Within DFT-r2SCAN, TiCaTeO6 in P312, No. 149 is found to have a shear modulus of 53.8 GPa, a Young's modulus of 139 GPa, a Poisson ratio of 0.29, a density of 4.48 g/cm³, a hydrostatic bulk modulus of 99.5 GPa and a universal anisotropy index of 0.93. Pd6La2P3 in P-62m, No. 189 was studied in DFT-r2SCAN, where its shear modulus equals 48.6 GPa, its Young's modulus equals 130 GPa, its Poisson ratio equals 0.33, its density equals 8.39 g/cm³, its hydrostatic bulk modulus equals 129 GPa and its universal anisotropy index equals 0.04. Zr2AuS4 in Fd-3m, No. 227 was studied in DFT-r2SCAN, where its shear modulus equals 20.4 GPa, its Young's modulus equals 57.1 GPa, its Poisson ratio equals 0.40, its density equals 5.55 g/cm³, its hydrostatic bulk modulus equals 91.8 GPa and its universal anisotropy index equals 0.09. Fe2HoBaO5 in Pmma, No. 51 was studied in r2SCAN+U, where its shear modulus equals 63.4 GPa, its Young's modulus equals 166 GPa, its Poisson ratio equals 0.31, its density equals 7.04 g/cm³, its hydrostatic bulk modulus equals 138 GPa and its universal anisotropy index equals 1.0. K2CuC2O6 in Fdd2, No. 43 was studied in DFT-r2SCAN, where its shear modulus equals 15.2 GPa, its Young's modulus equals 40.3 GPa, its Poisson ratio equals 0.33, its density equals 2.82 g/cm³, its hydrostatic bulk modulus equals 29.3 GPa and its universal anisotropy index equals 2.7. As measured, it has a density of 2.79 g/cm³ (single crystal). Within DFT-r2SCAN, sodium ditellurite (Na2Te2O5) in C2/c, No. 15 is found to have a shear modulus of 19.9 GPa, a Young's modulus of 50.1 GPa, a Poisson ratio of 0.26, a density of 4.63 g/cm³, a hydrostatic bulk modulus of 32.8 GPa and a universal anisotropy index of 0.84. Experimentally, Na2Te2O5 (amorphous) has a density of 4.2 g/cm³. Within DFT-r2SCAN, GaIrHf2 in P21/m, No. 11 is found to have a shear modulus of 70.4 GPa, a Young's modulus of 183 GPa, a Poisson ratio of 0.30, a density of 13.9 g/cm³, a hydrostatic bulk modulus of 148 GPa and a universal anisotropy index of 1.2. Sc4B3C4 in Cmmm, No. 65 was studied in DFT-r2SCAN, where its shear modulus equals 51.7 GPa, its Young's modulus equals 139 GPa, its Poisson ratio equals 0.35, its density equals 3.48 g/cm³, its hydrostatic bulk modulus equals 152 GPa and its universal anisotropy index equals 13. Sc3PTe in P21/m, No. 11 was studied in DFT-r2SCAN, where its shear modulus equals 45.0 GPa, its Young's modulus equals 114 GPa, its Poisson ratio equals 0.26, its density equals 4.47 g/cm³, its hydrostatic bulk modulus equals 79.5 GPa and its universal anisotropy index equals 0.29. Within r2SCAN+rVV10, C18H34CoN4O14 in P-1 is found to have a shear modulus of 7.4 GPa, a Young's modulus of 19.6 GPa, a Poisson ratio of 0.32, a density of 1.59 g/cm³, a hydrostatic bulk modulus of 16.2 GPa and a universal anisotropy index of 1.9. PtGa2Al6 in Immm was studied in DFT-r2SCAN, where its shear modulus equals 46.0 GPa, its Young's modulus equals 118 GPa, its Poisson ratio equals 0.29, its density equals 5.13 g/cm³, its hydrostatic bulk modulus equals 91.7 GPa and its universal anisotropy index equals 0.88. Within DFT-r2SCAN, GaMnB in Cmmm, No. 65 is found to have a shear modulus of 92.4 GPa, a Young's modulus of 222 GPa, a Poisson ratio of 0.20, a density of 6.43 g/cm³, a hydrostatic bulk modulus of 122 GPa and a universal anisotropy index of 0.28. orthorhombic dysprosium aluminate was studied in DFT-r2SCAN, where its shear modulus equals 127 GPa, its Young's modulus equals 317 GPa, its Poisson ratio equals 0.25, its density equals 7.78 g/cm³, its hydrostatic bulk modulus equals 212 GPa and its universal anisotropy index equals 0.23. When it is measured, the density is 7.702 g/cm³ (perovskite, from unit-cell volume). SrC4O4·3H2O in P-1, No. 2 was studied in r2SCAN+rVV10, where its shear modulus equals 14.9 GPa, its Young's modulus equals 40.2 GPa, its Poisson ratio equals 0.35, its density equals 2.41 g/cm³, its hydrostatic bulk modulus equals 40.2 GPa and its universal anisotropy index equals 3.4. Within DFT-r2SCAN, LaGaV2O8 in P-3m1 is found to have a shear modulus of 34.4 GPa, a Young's modulus of 93.7 GPa, a Poisson ratio of 0.36, a density of 4.30 g/cm³, a hydrostatic bulk modulus of 114 GPa and a universal anisotropy index of 1.2. Within DFT-r2SCAN, Rh2RuCr in Pmm2, No. 25 is found to have a shear modulus of 136 GPa, a Young's modulus of 346 GPa, a Poisson ratio of 0.27, a density of 11.1 g/cm³, a hydrostatic bulk modulus of 248 GPa and a universal anisotropy index of 0.17. Mn2TaB4 in Immm, No. 71 was studied in DFT-r2SCAN, where its shear modulus equals 217 GPa, its Young's modulus equals 510 GPa, its Poisson ratio equals 0.18, its density equals 8.99 g/cm³, its hydrostatic bulk modulus equals 261 GPa and its universal anisotropy index equals 0.08. Within DFT-r2SCAN, InPd3Ti in C2/c, No. 15 is found to have a shear modulus of 48.7 GPa, a Young's modulus of 133 GPa, a Poisson ratio of 0.36, a density of 10 g/cm³, a hydrostatic bulk modulus of 162 GPa and a universal anisotropy index of 1.9. Within r2SCAN+U, WNiMg2O6 in R3, No. 146 is found to have a shear modulus of 85.2 GPa, a Young's modulus of 219 GPa, a Poisson ratio of 0.28, a density of 6.17 g/cm³, a hydrostatic bulk modulus of 169 GPa and a universal anisotropy index of 0.10. C2H8N4O4Se in P-1 was studied in r2SCAN+rVV10, where its shear modulus equals 9.4 GPa, its Young's modulus equals 24.6 GPa, its Poisson ratio equals 0.31, its density equals 2.18 g/cm³, its hydrostatic bulk modulus equals 16.8 GPa and its universal anisotropy index equals 3.9. Within DFT-r2SCAN, NiAs-type nickel(II) telluride is found to have a shear modulus of 34.6 GPa, a Young's modulus of 85.4 GPa, a Poisson ratio of 0.24, a density of 8.36 g/cm³, a hydrostatic bulk modulus of 53.2 GPa and a universal anisotropy index of 0.20. As measured, it has a density of 8.37 g/cm³ (NiAs type, powder, X-ray density) and a bulk modulus of 103 GPa. Within DFT-r2SCAN, GdRh2B2C in I4/mmm is found to have a shear modulus of 58.8 GPa, a Young's modulus of 162 GPa, a Poisson ratio of 0.37, a density of 8.88 g/cm³, a hydrostatic bulk modulus of 211 GPa and a universal anisotropy index of 1.8. Y3Ag2Al9 in Immm was studied in DFT-r2SCAN, where its shear modulus equals 56.9 GPa, its Young's modulus equals 140 GPa, its Poisson ratio equals 0.23, its density equals 4.46 g/cm³, its hydrostatic bulk modulus equals 86.5 GPa and its universal anisotropy index equals 0.13. C15H15Cl5Cu5N3S3 in Cm, No. 8 was studied in r2SCAN+rVV10, where its shear modulus equals 8.3 GPa, its Young's modulus equals 22.5 GPa, its Poisson ratio equals 0.35, its density equals 2.49 g/cm³, its hydrostatic bulk modulus equals 21.6 GPa and its universal anisotropy index equals 3.1.